wurtzite GaN, manganese–cadmium complex (Mn(Ga)–Cd(Ga)), charge 0, spin 3/2, about Cs symmetry, nucleus: Cd with 4 N at 2.16 to 2.26 Å, part of the defect, 3.21 Å from the atom with the most spin by DFT-HSE06 (remark: the isotropic part lacks core polarization) → principal ¹¹¹Cd hyperfine value (smallest in size) -27.1 MHz, principal ¹¹¹Cd hyperfine value (middle in size) -27.7 MHz, principal ¹¹¹Cd hyperfine value (largest in size) -27.7 MHz